DFT results

[r2SCAN] ScPd4ZnGa2 [P4/mmm]: formation energy = -0.73 eV per atom
[OFR2] CdAg2ZrS4 [I-4] (remark: doubtful: it includes the strain energy of another functional's geometry): formation energy = -0.78 eV per atom
[r2SCAN] Ti2Mg [I4/mmm]: formation energy = 0.02 eV per atom
[WC] SrSc2Se4 [Fd-3m] (remark: doubtful: it includes the strain energy of another functional's geometry): formation energy = -1.79 eV per atom
[vdW-DF3-opt2] SbBiTeSe2 [Cm] (remark: doubtful: it includes the strain energy of another functional's geometry): formation energy = -0.24 eV per atom
[PET-MAD-S 1.6 (machine-learned potential)] RbSnInBr4Cl2 [C2]: formation energy = -1.37 eV per atom
[LDA] Pd2InF8 [C2/m]: formation energy = -1.95 eV per atom
[HSE06] KAuBr2 [P6_3/mmc]: formation energy = -1.09 eV per atom
[PBEsol] Fr6H2BrCl3 [Cm]: formation energy = -1.29 eV per atom
[PET-OMat-S+D3(BJ) (machine-learned potential)] Li4CaBi2 [R-3m]: formation energy = -0.67 eV per atom
[MACE-MPA-0 (machine-learned potential)] LuInOSe2 [P4/nmm]: formation energy = -1.81 eV per atom
[OFR2] SrP4 [P21/c] (remark: doubtful: it includes the strain energy of another functional's geometry): formation energy = -0.52 eV per atom